Simulation summary

solid Co(C7H10N2)2(C8H5F3NO)2 (C7H10N2 has SMILES CN(C)c1ccncc1, C8H5F3NO has SMILES [O-]C(=Cc1ccccn1)C(F)(F)F) (P-1 phase, molecular solid, 1 formula unit in each primitive cell) was studied in rev-vdW-DF2 (remark: this method missed its lab check on differences between like compounds; a free molecule has an imaginary mode), where its change in zero-point energy on sublimation equals -5.6 kJ/mol.

An In atom (bonded to 5 O at 2.11 to 2.17 Å) in a-In–Ga–Zn–O with cation ratio In:Ga:Zn = 3:2:1 (defect-free, melt-quenched sample 8) was studied in LAK on r²SCAN geometries (remark: such values missed their lab check, which had only other elements; a learned potential made the glass), where its quadrupole coupling C_Q of ¹¹⁵In equals 209 MHz.

Within r²SCAN molecular dynamics, the recoil ejection of MoN from the surface of initially bare Mo(110), then modified (added N: 7.2 per nm²) (kick along the outward normal to the group MoN as a whole with ligands that it shared with its neighbours, which has 10 Mo-Mo, 1 Mo-N and 2 N-Mo bonds to the surface and whose Mo lies 1.01 Å below the highest atom, 0.84 nm² cell at 0 K, one trajectory after a recoil of 16.71 eV, the departing fragment being the kicked atoms with any ligands that hung on them, less any that have broken away) is found to have a force pulling the departing fragment back (at 9.68 fs) of 5.72 eV/Å, a force pulling the departing fragment back (at 20.18 fs) of 5.51 eV/Å, a force pulling the departing fragment back (at 31.38 fs) of 4.54 eV/Å, a force pulling the departing fragment back (at 45.46 fs) of 4.86 eV/Å, a force pulling the departing fragment back (at 60.74 fs) of -0.07 eV/Å and a force pulling the departing fragment back (at 76.95 fs) of 0.69 eV/Å.

Ni(acac)2 adsorbed on Al/Ni-terminated NiAl(110) precovered with 4.9 C2H5 per nm² (1.64 nm² cell, acac: acetylacetonate) was studied in RPBE//rev-vdW-DF2 (remark: the same calculation in rev-vdW-DF2 missed its lab check on clean surfaces; it binds differently on the clean surface), where its change in adsorption energy from the clean surface (positive if weaker) equals 0.32 eV.

CH₃CH(CH₃)OH/Pt(111) was studied in detailed balance with unit sticking on optB88-vdW//rev-vdW-DF2 (remark: the same calculation in rev-vdW-DF2 missed its lab check on binding energies), where its log10 of the desorption rate constant in s⁻¹ (200 °C) equals 8.4, its log10 of the desorption rate constant in s⁻¹ (300 °C) equals 9.7 and its log10 of the desorption rate constant in s⁻¹ (400 °C) equals 10.6.

The etch step (*Ge)GeBr3 + HBr(g) → *GeH + GeBr4(g) (HBr breaking the last Ge-Ge back bond; once the site has reacted with 2 Br2) on Br-terminated Ge(100)-(2×1) (one Br per dimer atom) (1.28 nm² slab model) was studied in HSE06-D3(BJ)//r²SCAN+rVV10 (remark: includes the strain of a crowded layer; its k-points omit Γ, so the gap may be too wide), where its computed gap of the thin slab with its surface states (before the step) equals 1.46 eV, its highest occupied level of the slab (before the step, relative to vacuum) equals -6.50 eV and its lowest unoccupied level of the slab (before the step, relative to vacuum) equals -5.04 eV.

A Fe dopant on a Si site in dinickel silicide (Ni₂Si) in Pnma was studied in PBEsol on r²SCAN geometries (remark: not checked against measurements), where its solution energy (against bulk Fe and bulk Si) equals 1.98 eV.

The band of the Si-N stretch of NH2 bonded to Si (3 modes per cell) at the reacting site before the step N-H* + SiPh(OMe)3 → N-SiPh(OMe)2* + MeOH on β-Si3N4(0001) with 6.0 NH2 and 6.0 NH per nm² (1.5 nm² cell) was studied in r²SCAN+rVV10 (remark: such values missed their lab check in r2SCAN+rVV10), where its harmonic wavenumber of the band's lowest mode equals 833 cm-1, its harmonic wavenumber of the band's highest mode equals 846 cm-1, its harmonic wavenumber (as seen by a field normal to the surface) equals 846 cm-1 and its harmonic wavenumber (as seen by a field parallel to the surface) equals 833 cm-1.

Within r²SCAN ΔSCF on r²SCAN+rVV10 geometries, a Si atom (bonded to 3 H and N, and to 2 O of the surface) of intact adsorbed trisilylamine on hydroxylated monoclinic ZrO2(-111), with 4.5 bridging OH per nm² (coverage 0.75 per nm²) (remark: not checked against measurements) is found to have a core-level Si 2p3/2 binding-energy shift (relative to Si bonded to 3 H and N in gaseous SiH3(NSi2H6)) of -1.60 eV, an initial-state part of the Si 2p3/2 shift (relative to Si bonded to 3 H and N in gaseous SiH3(NSi2H6)) of 0.09 eV and a final-state (screening) part of the Si 2p3/2 shift (relative to Si bonded to 3 H and N in gaseous SiH3(NSi2H6)) of -1.69 eV.

Within DFT-r2SCAN, an O atom (bonded to 1 In and 2 Ga; 2.98 Å from the defect) at an O vacancy holding two H (charge 0; as two H on metals; the missing O was bonded to 2 In and 1 Ga; nearest metals Ga at 1.9 Å, Ga at 2.7 Å, In at 2.9 Å, Ga at 3.2 Å and In at 3.3 Å) in amorphous In-Ga mixed oxide with a molar In-to-Ga ratio of 1:2 (remark: not checked against measurements; a learned potential made the glass; with the core hole its sign may differ) is found to have an initial-state O 1s binding-energy shift (relative to its element's mean in the defect-free film) of 0.07 eV and an initial-state O 1s binding-energy shift (relative to the same atom without the defect) of -0.04 eV.

Within HSE06 ΔSCF on r²SCAN+rVV10 geometries, an N atom (bonded to H and 2 C, and to Hf of the surface; donating an H bond to F) of intact adsorbed HNMe2 on a-HfO₂ (6.7 F/nm²) (surface concentration Γ = 0.84 nm⁻²) (remark: not checked against measurements; one small patch, and a learned potential made the glass; the surface is metastable, as it has a lower form; a bond of the surface opens) is found to have a core-level N 1s binding-energy shift (relative to N bonded to H and 2 C in gaseous HNMe2) of 0.98 eV.

Within DFT-r2SCAN, an O atom (bonded to 1 In, 1 Ga and 1 Zn; 2.88 Å from the defect) at an O vacancy holding two H (charge +2; as one H on metal and a hydroxyl; the missing O was bonded to 1 In and 2 Ga; nearest metals Ga at 1.9 Å, In at 2.1 Å, Ga at 2.5 Å, In at 3.1 Å and Ga at 3.5 Å) in a-In–Ga–Zn–O with cation ratio In:Ga:Zn = 2:3:1 (remark: not checked against measurements; a learned potential made the glass; without the cell's charged background, about 0.2 eV higher per unit of positive charge; with the core hole its sign may differ) is found to have an initial-state O 1s binding-energy shift (relative to its element's mean in the defect-free film) of -0.33 eV and an initial-state O 1s binding-energy shift (relative to the same atom without the defect) of 0.11 eV.